Computed values

We ran r2SCAN+rVV10 on BaSiTe3 in P-1 and found that its formation energy is -0.88 eV/atom.
When monoclinic MnCo$_4$Pb$_6$ in No. 8 is calculated with r²SCAN, the formation energy is 0.34 eV/atom.
We ran r²SCAN on orthorhombic K$_2$Cu(CO$_3$)$_2$ in No. 43 and found that its formation energy is -1.61 eV/atom.
We ran HSE06 on tetragonal InAlSb$_2$ in No. 115 and found that its formation energy is -0.25 eV/atom.